First-principles data

HSE06 hybrid DFT run on Sc2As in P4/nmm, (001) surface, 14.8 Å film finished: calculated band gap Eg = 0.0 eV
HSE06+D3(BJ) run on NbSeTe in R3m, no. 160 finished: calculated band gap Eg = 0.0 eV